Ga2AgCaGe (space group I4mm, no. 107) by r2SCAN-L -> formation energy -0.3 eV/atom
NiRh3La2 (space group R-3m, no. 166) by PBEsol -> resistivity times mean free path, ρλ (in the basal plane) 17.17 10⁻¹⁶ Ω m², resistivity times mean free path, ρλ (along c) 17.90 10⁻¹⁶ Ω m², Poisson's ratio (Hill average) 0.359, longitudinal speed of sound in a polycrystal 4.496 km/s, transverse speed of sound in a polycrystal 2.111 km/s, elastic Debye temperature 272.4 K
Sn2CdBeSbAs3 (space group Cm, no. 8), ε_biax = -1.2% in the (001) plane by HISS -> volume 26 Å³/atom
Ga2Ti2La (space group I4/mmm, no. 139), fixed LaSc2Ga2 cell by r2SCAN -> magnetic moment 0.5 μB/atom